## triclinic SnSi3 in P1, neutral Si monovacancy (site 2 of 6), 32-atom simulation cell, Sn-rich chemical potentials
PBEsol results
formation energy: 1.74 eV

## tetragonal ScHf4N4 in I4/m, neutral N monovacancy, supercell of 36 atoms
PBEsol results
density of states within about 0.4 eV of the Fermi level: 0.376 states/eV per atom

## hexagonal Y6NiIn2 in P-62m
TM results
density of states within about 0.4 eV of the Fermi level: 1.336 states/eV per atom

## triclinic Nb4Ru5Ir in P-1
r²SCAN-L results
theoretical band gap: 0.00 eV

## HfZrB4 in P6/mmm, Na substituting for Zr, 1 in 4
rev-vdW-DF2 results
density of states within about 0.4 eV of the Fermi level: 0.144 states/eV per atom

## tetragonal Pt5SnP in P4/mmm, Ni substituting for Pt (11-fold site), site fraction 1/20
SevenNet-0 (machine-learned potential) results
substitution energy: -0.20 eV

## LaScAgGa, (110)-cut slab, ~13 Å thick, outermost Ga replaced by In
HSE06 results
density of states within about 0.2 eV of the Fermi level: 0.550 states/eV per atom

## tetragonal Y2IrPd3Ga4 in P-4m2, neutral Ga monovacancy (site 3 of 3), supercell of 30 atoms
r2SCAN results
density of states within about 0.4 eV of the Fermi level: 0.506 states/eV per atom

## rhombohedral Sc3BPb in R-3m, As substituting for Pb, site fraction 1/7
r2SCAN results
lattice constant a: 6.590 Å
lattice constant c: 8.073 Å
mean distance from the doped site to its 12 nearest neighbours: 3.275 Å
change in volume per atom: -1.080 %

## triclinic Zr2Ni2P3 in P-1, Pt substituting for Ni (site 1 of 2), site fraction 1/8
rVV10 results
remark: doubtful: it includes the strain energy of another functional's geometry
substitution energy: 0.52 eV

## monoclinic BaTiO3(001) surface in C2/m, 12.1 Å thick film
HISS results
ionization energy: 7.63 eV

## monoclinic HfGeO4 in C2/c, neutral O monovacancy, 24-atom supercell, elemental reference states
PBEsol results
remark: doubtful: it relaxed to a cell whose proportions differ from the given one's by over 8%
formation energy: 4.04 eV

## tetragonal Cs2AgCl7(010) surface in I4/mmm, 7.6 Å thick film
r2SCAN results
surface energy: 0.12 J/m2

## cubic LaYRu4 in F-43m, neutral Y monovacancy, supercell of 24 atoms
rev-vdW-DF2 results
density of states within about 0.4 eV of the Fermi level: 1.292 states/eV per atom

## rhombohedral La4Ni3Pb4 in R3
r²SCAN+SOC results
density of states within about 0.4 eV of the Fermi level: 0.686 states/eV per atom

## monoclinic Sr4Zn2SbP3 in Cm
r2SCAN results
mean electron effective mass: 0.64 m_e

## NaBa4CuC2O10 in I-42m
DD-PBE0 results
theoretical widest gap near the Fermi level: 3.993 eV
theoretical gap between filled and empty levels: 3.993 eV

## triclinic CuAgSiSe3 in P1
r2SCAN results
volume: 22.6 Å³/atom

## Mo2Se3Te, I substituting for Se (site 2 of 3) in a sheet, 1 in 18
LDA results
remark: doubtful
work function: 4.26 eV

## D019 MoIr3
LDA results
density of states within about 0.4 eV of the Fermi level: 0.650 states/eV per atom

## orthorhombic ScTa3Nb5 in Imm2
r²SCAN+D3(BJ)+SOC results
remark: doubtful: it includes the strain energy of another functional's geometry
formation energy: 0.08 eV/atom

## CaRu2As2 in I4/mmm, (100) surface, 4.2 Å film
PBEsol results
density of states within about 0.2 eV of the Fermi level: 1.096 states/eV per atom

## monoclinic PdNiAu2Sn4 in P2/m, Ge substituting for Sn (6-fold site), site fraction 1/16
BEEF-vdW results
density of states within about 0.4 eV of the Fermi level: 0.414 states/eV per atom

## trigonal HfZrBiSb(11-20) surface in P-3m1, 10.3 Å thick film
HSE06 results
theoretical band gap: 0.00 eV

## orthorhombic NbCl2BrI in Immm
r²SCAN+D3(BJ) results
lattice constant a: 7.356 Å
lattice constant b: 8.125 Å
lattice constant c: 9.648 Å

## tetragonal Pb3O4 in P42/mbc, In substituting for Pb (6-fold site), site fraction 1/12
r2SCAN results
lattice constant a: 8.832 Å
lattice constant c: 6.621 Å
mean distance from the doped site to its 6 nearest neighbours: 2.186 Å
change in volume per atom: -1.719 %

## tetragonal CaCuAsF in P4/nmm
HSE06 results
volume: 16.6 Å³/atom

## Ti5SbP2 in I4/mcm
HSE06 results
density of states within about 0.4 eV of the Fermi level: 0.441 states/eV per atom

## cubic MgRhNiIn in F-43m, neutral In-on-Ni antisite defect, supercell of 32 atoms
PBEsol results
density of states within about 0.4 eV of the Fermi level: 0.471 states/eV per atom

## orthorhombic K2Pd2CoS4(110) surface in Fmmm, 7.9 Å thick film
r2SCAN results
work function: 4.53 eV

## tetragonal Zr2PdH2 in I4/mmm
r²SCAN+D3(BJ)-ATM results
theoretical band gap: 0.00 eV

## monoclinic Sc3AsS2 in C2/m
r2SCAN results
density of states within about 0.4 eV of the Fermi level: 0.442 states/eV per atom
shear modulus (Hill average): 62.27 GPa
Young's modulus (Hill average): 154.5 GPa
Poisson's ratio (Hill average): 0.240
longitudinal speed of sound in a polycrystal: 6.695 km/s
transverse speed of sound in a polycrystal: 3.914 km/s